Within r²SCAN+U, Mo₂O₃(OH) (space group P1) is found to have a D_calc of 5.81 g cm⁻³ and a ΔE vs. competing phases of 37 meV/atom.

the manganese tin oxide Mn₂Sn₂O₅ (space group P-1) was studied in r²SCAN+U+rVV10, where its D_calc equals 5.77 g cm⁻³ and its ΔE vs. competing phases equals 29 meV/atom.

the W-Ru-Cd compound W₅RuCd (space group P4/nmm) was studied in r²SCAN, where its D_calc equals 16.57 g cm⁻³, its cohesive energy Ec equals 6.73 eV/atom and its electronic density of states at the Fermi level N(EF) equals 0.298 per eV per atom.

Within PBEsol, YCo2Cu3 (space group P6/mmm) is found to have a D_calc of 8.06 g cm⁻³, a ΔE vs. competing phases of 115 meV/atom and an electronic density of states at the Fermi level N(EF) of 0.84 per eV per atom.

the tantalum rhenium carbide Ta₂Re₂C₃ (space group R-3m) was studied in r²SCAN, where its D_calc equals 15.74 g cm⁻³, its ΔE vs. competing phases equals 228 meV/atom, its cohesive energy Ec equals 7.91 eV/atom and its electronic density of states at the Fermi level N(EF) equals 0.38 per eV per atom.

ScSbO₄ (space group Cmmm) was studied in r²SCAN, where its D_calc equals 5.38 g cm⁻³, its ΔE vs. competing phases equals -83 meV/atom and its cohesive energy Ec equals 5.54 eV/atom.

the scandium gallium nitride ScGa₄N₅ (space group P3m1) was studied in r²SCAN, where its D_calc equals 5.73 g cm⁻³, its ΔE vs. competing phases equals 33 meV/atom, its cohesive energy Ec equals 4.86 eV/atom and its electronic density of states at the Fermi level N(EF) equals 0.05 per eV per atom.

the Sr-Hf-Zn compound Sr₂HfZn (space group I4/mmm) was studied in r²SCAN, where its D_calc equals 5.49 g cm⁻³, its ΔE vs. competing phases equals 755 meV/atom, its cohesive energy Ec equals 2.23 eV/atom and its electronic density of states at the Fermi level N(EF) equals 0.75 per eV per atom.

TiIrBe2 (space group Fm-3m) was studied in r²SCAN, where its D_calc equals 9.47 g cm⁻³, its cohesive energy Ec equals 5.45 eV/atom and its electronic density of states at the Fermi level N(EF) equals 0.304 per eV per atom.

Within r²SCAN, Nb4B (space group Pmmm) is found to have a D_calc of 8.27 g cm⁻³, a ΔE vs. competing phases of 64 meV/atom, a cohesive energy Ec of 6.68 eV/atom and an electronic density of states at the Fermi level N(EF) of 0.93 per eV per atom.

AlSi₂Bi (space group C2/m) (no spin) was studied in r²SCAN+rVV10, where its D_calc equals 5.32 g cm⁻³, its cohesive energy Ec equals 3.91 eV/atom and its electronic density of states at the Fermi level N(EF) equals 0.244 per eV per atom.

Within r²SCAN, the titanium silicide Ti₃Si₇ (space group Cmcm) is found to have a D_calc of 3.94 g cm⁻³, a cohesive energy Ec of 5.11 eV/atom and an electronic density of states at the Fermi level N(EF) of 0.237 per eV per atom.

the aluminum vanadium oxide Al₂VO₄ (space group P2₁/m) was studied in r²SCAN+U, where its D_calc equals 4.18 g cm⁻³ and its ΔE vs. competing phases equals 49 meV/atom.

Within r²SCAN+rVV10, BiGeRuO₇ (space group P2₁) is found to have a D_calc of 5.96 g cm⁻³, a ΔE vs. competing phases of 132 meV/atom and a cohesive energy Ec of 4.52 eV/atom.

Within r²SCAN+rVV10, YSbSe₄ (space group P-3m1) is found to have a D_calc of 5.57 g cm⁻³, a ΔE vs. competing phases of 205 meV/atom, a cohesive energy Ec of 3.84 eV/atom and an electronic density of states at the Fermi level N(EF) of 0.61 per eV per atom.

Within r²SCAN+rVV10, GeTe (space group R-3m) is found to have a D_calc of 5.84 g cm⁻³, a cohesive energy Ec of 3.35 eV/atom and an electronic density of states at the Fermi level N(EF) of 0.034 per eV per atom. In experiments on GeTe (R3m), the density is 6.14 g/cm³ and the cohesive energy is 589 kJ/mol, or 3.05 eV per atom (heats of formation).

Within r²SCAN+rVV10, Pb2F3 (space group Pm) is found to have a D_calc of 9.02 g cm⁻³, a ΔE vs. competing phases of 22 meV/atom, a cohesive energy Ec of 4.08 eV/atom and an electronic density of states at the Fermi level N(EF) of 0.06 per eV per atom.

Within r²SCAN+rVV10, the rhodium gold antimonide RhAu₃Sb₂ (space group P2₁/m) is found to have a D_calc of 13.08 g cm⁻³, a cohesive energy Ec of 4.02 eV/atom and an electronic density of states at the Fermi level N(EF) of 0.282 per eV per atom.

Within r²SCAN, the rhodium fluoride Rh₃F₄ (space group P-1) is found to have a D_calc of 7.44 g cm⁻³, a ΔE vs. competing phases of 95 meV/atom, a cohesive energy Ec of 4.12 eV/atom and an electronic density of states at the Fermi level N(EF) of 0.35 per eV per atom.

Within r²SCAN+rVV10, Ni₂SeS (space group Pbcm) is found to have a D_calc of 6.37 g cm⁻³, a ΔE vs. competing phases of 10 meV/atom and a cohesive energy Ec of 4.32 eV/atom.

Within r²SCAN, the platinum selenide PtSe (space group P4₂/mmc) is found to have a D_calc of 10.51 g cm⁻³ and a cohesive energy Ec of 4.48 eV/atom.

Within r²SCAN+rVV10, the tantalum nickel iridium selenide Ta₂Ni₄Ir₃Se (space group I-4m2) is found to have a D_calc of 14.41 g cm⁻³, a ΔE vs. competing phases of 26 meV/atom, a cohesive energy Ec of 6.68 eV/atom and an electronic density of states at the Fermi level N(EF) of 0.33 per eV per atom.

the lithium manganese telluride Li₂Mn₂Te₃ (space group P-3m1) was studied in r²SCAN+rVV10, where its D_calc equals 4.45 g cm⁻³, its ΔE vs. competing phases equals 74 meV/atom and its cohesive energy Ec equals 3.28 eV/atom.

the strontium indium rhodium oxide SrInRhO₄ (space group P2/c) was studied in r²SCAN, where its D_calc equals 5.99 g cm⁻³ and its cohesive energy Ec equals 4.88 eV/atom.

the erbium aluminum nitride Er₂Al₃N₅ (space group R-3m) was studied in r²SCAN, where its D_calc equals 7.79 g cm⁻³ and its ΔE vs. competing phases equals 371 meV/atom.

Within r²SCAN+rVV10, GeCF (space group P-3m1) is found to have a D_calc of 4.46 g cm⁻³ and a cohesive energy Ec of 4.94 eV/atom.

Within r²SCAN, Sr₃CaH₆F₂ (space group F-43m) is found to have a D_calc of 3.06 g cm⁻³, a ΔE vs. competing phases of 34 meV/atom and a cohesive energy Ec of 3.46 eV/atom.

the manganese zirconium nitride MnZr₃N₅ (space group Cm) was studied in r²SCAN, where its D_calc equals 5.95 g cm⁻³, its ΔE vs. competing phases equals 152 meV/atom, its cohesive energy Ec equals 6.30 eV/atom and its electronic density of states at the Fermi level N(EF) equals 0.14 per eV per atom.

the Pd-Cu-Bi compound PdCu₂Bi (space group P3) was studied in r²SCAN+rVV10, where its D_calc equals 10.86 g cm⁻³, its ΔE vs. competing phases equals 25 meV/atom, its cohesive energy Ec equals 3.94 eV/atom and its electronic density of states at the Fermi level N(EF) equals 0.37 per eV per atom.

Nb5Si3H (space group I4/mcm) was studied in r²SCAN, where its D_calc equals 7.00 g cm⁻³, its cohesive energy Ec equals 6.09 eV/atom and its electronic density of states at the Fermi level N(EF) equals 0.426 per eV per atom.

Within r²SCAN+U+rVV10, MgCr(CO₃)₂ (space group P-1) is found to have a D_calc of 3.39 g cm⁻³ and a ΔE vs. competing phases of 75 meV/atom.

the lanthanum scandium indium nitride LaSc₃InN₅ (space group P3) was studied in r²SCAN, where its D_calc equals 5.59 g cm⁻³, its ΔE vs. competing phases equals 86 meV/atom and its cohesive energy Ec equals 5.78 eV/atom.